{"compound": "cubic Ir₂ZnTe₄", "space_group": "Fd3̄m, cubic", "method": "r2SCAN+rVV10", "calculated band gap [eV]": 0.7}
{"compound": "orthorhombic Be₁₃Cu₂Te₁₄", "space_group": "P222₁, orthorhombic", "method": "r2SCAN+rVV10", "free path beyond which half of the heat is carried at 300 K by the Boltzmann equation in r2SCAN [nm]": 12.4, "mean lattice thermal conductivity with one isotope of each element at 300 K by the Boltzmann equation in r2SCAN [W/(m K)]": 3.17, "share of the heat-carrying phonons' scattering that is by four-phonon collisions at 300 K by the Boltzmann equation in r2SCAN [%]": 24.0}
{"compound": "InO", "space_group": "R-3m", "method": "PBEsol", "net magnetic moment [μB per atom]": 0.0}
{"compound": "triclinic Sr₂ZrTiB₄O₁₂", "space_group": "P1̄, triclinic", "system": "gap: HSE06, wavelength: 589, thickness: 500", "method": "r2SCAN with independent particles and HSE06's gap, where absorption reaches 1 per μm", "photon energy at which absorption reaches 1 per μm [eV]": 5.05}
{"compound": "Hf4NbTe4", "space_group": "I4/m", "method": "r2SCAN+rVV10", "density [g/cm³]": 10.32, "cohesive energy [eV/atom]": 5.60, "states at Fermi level [per eV per atom]": 0.408}
{"compound": "Sb4BO6(BO3)", "space_group": "P21", "method": "HSEsol", "calculated band gap [eV]": 4.6}
{"compound": "cubic GaAgK₂H₆", "space_group": "Fm3̄m, cubic", "method": "r2SCAN+rVV10", "volume [Å³ per atom]": 12}
{"compound": "Li5Pd4Pt", "space_group": "R-3m", "system": "spin-orbit: if heavy", "method": "Ziman's formula (on r2SCAN's electron-phonon coupling, with PBEsol's spin-orbit correction)", "rise of the phonon-limited resistivity with temperature at 300 K in r2SCAN, with any correction for spin-orbit coupling [% per K]": 0.367}
{"compound": "rhombohedral Ga₂As₂HBr", "space_group": "R3m, rhombohedral", "method": "HSE06", "calculated band gap [eV]": 1.9}
{"compound": "Na3Ca4(PO4)3(TeO3)", "space_group": "P63", "method": "the Bethe-Salpeter equation (on r2SCAN's bands)", "binding energy of the lowest singlet exciton by the Bethe-Salpeter equation [eV]": 1.468, "height of the lowest singlet exciton above the lowest triplet [meV]": 901.3, "best-polarised oscillator strength of the first bright exciton [per nm³]": 0.2, "total oscillator strength of the first bright exciton [per nm³]": 0.13, "separation of the lowest singlet from the first that isn't dark [meV]": 0.000, "height of the first bright exciton above the lowest singlet [meV]": 0.000}
{"compound": "tetragonal Zn₂Sb₃As", "space_group": "P4₁, tetragonal", "method": "HSE06", "calculated least direct gap [eV]": 1.26}
{"compound": "orthorhombic GaMn₂Ge₂N₅", "space_group": "C222, orthorhombic", "method": "r2SCAN", "largest atomic moment [μB]": 3.76, "magnetisation [T]": 0.00, "lead of parallel spins over the best other order [meV per magnetic atom]": -279}
{"compound": "triclinic TaTi₂Gd₅O₁₄", "space_group": "P1, triclinic", "method": "r2SCAN, with HSE06's ε∞", "static dielectric constant": 50}
{"compound": "orthorhombic CdHgMg₂S₄", "space_group": "Pmm2, orthorhombic", "method": "r2SCAN", "formation energy [eV per atom]": -1.1}
{"compound": "PdSiS3", "space_group": "C2/m", "method": "a photodiode's simulation (drift-diffusion, with HSE06's gap and AMSET on r2SCAN's bands)", "photodiode bandwidth [GHz]": 9.53, "bandwidth-efficiency product [GHz]": 9.53, "saturation current density [A/cm²]": 365.4, "quantum efficiency at 355 nm [%]": 100}
{"compound": "cubic CdSeS", "space_group": "P2₁3, cubic", "system": "temperature: 300", "method": "r2SCAN+rVV10", "lattice thermal conductivity along c at 300 K by the Boltzmann equation in r2SCAN [W/(m K)]": 2.09}